formula, symmetry, system, theory, remark, result
Zr₂O, -, "(010)-oriented film, about 8 Å thick, with hafnium in place of the outermost zirconium", MS1, -, mean density of states in a window of roughly ±0.2 eV centred on EF 0.966 states/eV per atom
Ti₄SiC₂As, No. 187, "(112̄0)-oriented surface, 7.7 Å thick film", r2SCAN, -, mean density of states in a window of roughly ±0.2 eV centred on EF 0.426 states/eV per atom
TiTe, P4/nmm, -, rVV10, -, mean density of states in a window of roughly ±0.2 eV centred on EF 0.827 states/eV per atom; Fermi velocity averaged over the Fermi surface 1.987 10⁵ m/s
Sc₃As₂, No. 62, "(010)-oriented surface, 5.8 Å thick film", PBEsol, -, mean density of states in a window of roughly ±0.2 eV centred on EF 1.252 states/eV per atom
LaIr2GaGe, P4/nmm, "(100) surface, 12.6 Å film", MS-PBEl, -, mean density of states in a window of roughly ±0.2 eV centred on EF 0.540 states/eV per atom
MgLaCuZn, No. 216, "(110)-oriented surface, 12.2 Å thick film", r2SCAN, -, mean density of states in a window of roughly ±0.2 eV centred on EF 0.549 states/eV per atom
TiNb₂Ru₃, No. 164, -, AM05, -, mean density of states in a window of roughly ±0.2 eV centred on EF 1.346 states/eV per atom
CaRhSi, No. 129, "(100)-oriented surface, 4.1 Å thick film", rev-vdW-DF2, -, mean density of states in a window of roughly ±0.2 eV centred on EF 0.918 states/eV per atom
La₂PdAl₆, No. 164, "(101̄0)-oriented surface, 15.7 Å thick film", HISS, -, mean density of states in a window of roughly ±0.2 eV centred on EF 0.439 states/eV per atom
Co₅Cu, No. 187, -, HISS, "doubtful: the run may have ended in a false, metastable or unconverged electronic or spin state", mean density of states in a window of roughly ±0.2 eV centred on EF 0.390 states/eV per atom; spin polarization near the Fermi level -49.58 %; largest atomic spin magnetic moment 2.101 μ_B
ScZn₂Ga₂, No. 139, "(100)-oriented surface, 3.9 Å thick film", r²SCAN+rVV10, -, mean density of states in a window of roughly ±0.2 eV centred on EF 0.479 states/eV per atom
CrRh, No. 123, "(110)-oriented surface, 5.5 Å thick film", r²SCAN+rVV10, -, mean density of states in a window of roughly ±0.2 eV centred on EF 1.271 states/eV per atom; spin polarization near the Fermi level 50.16 %; largest atomic spin magnetic moment 3.669 μ_B
CoPt₂Ni₄, No. 12, "(110)-oriented surface, 10.0 Å thick film", HSE06, -, mean density of states in a window of roughly ±0.2 eV centred on EF 0.206 states/eV per atom; spin polarization near the Fermi level -7.42 %; largest atomic spin magnetic moment 2.374 μ_B
MgVRu2, P4/mmm, "(110) surface, 6.3 Å film", HSE06, doubtful, mean density of states in a window of roughly ±0.2 eV centred on EF 0.600 states/eV per atom
SrTl, No. 221, -, PBEsol, -, mean density of states in a window of roughly ±0.2 eV centred on EF 0.566 states/eV per atom; Fermi velocity averaged over the Fermi surface 7.784 10⁵ m/s
B19′ NiTi, -, "(001)-oriented surface, 9.3 Å thick film", rMS-RPBEl, -, mean density of states in a window of roughly ±0.2 eV centred on EF 0.634 states/eV per atom
TiAlV₂C₄, No. 12, "(010)-oriented surface, 7.4 Å thick film", HSEsol, -, mean density of states in a window of roughly ±0.2 eV centred on EF 0.245 states/eV per atom
CaRh₂Ge₂, No. 129, "(100)-oriented surface, 8.4 Å thick film", r²SCAN+SOC, -, mean density of states in a window of roughly ±0.2 eV centred on EF 0.379 states/eV per atom
Ti₅Co₃Al₂, No. 123, "(110)-oriented surface, 8.1 Å thick film", r2SCAN, doubtful, mean density of states in a window of roughly ±0.2 eV centred on EF 0.704 states/eV per atom; spin polarization near the Fermi level 23.49 %; largest atomic spin magnetic moment 1.461 μ_B
Zr2CuGe4, Cmcm, "(001) surface, 5.6 Å film", PBEsol, -, mean density of states in a window of roughly ±0.2 eV centred on EF 0.538 states/eV per atom
SrPdRuGe₂, No. 119, "(100)-oriented surface, 4.2 Å thick film", r2SCAN, doubtful, mean density of states in a window of roughly ±0.2 eV centred on EF 0.548 states/eV per atom
Fe₃Ni₄, No. 71, -, LDA, -, mean density of states in a window of roughly ±0.2 eV centred on EF 0.865 states/eV per atom; spin polarization near the Fermi level -60.65 %; largest atomic spin magnetic moment 2.562 μ_B
BaGaAl, No. 187, -, vdW-DF-C09, -, mean density of states in a window of roughly ±0.2 eV centred on EF 0.661 states/eV per atom; Fermi velocity averaged over the Fermi surface 3.114 10⁵ m/s
Ta₂Nb₂CN, No. 156, "(112̄0)-oriented surface, 4.7 Å thick film", r²SCAN+rVV10, doubtful, mean density of states in a window of roughly ±0.2 eV centred on EF 0.697 states/eV per atom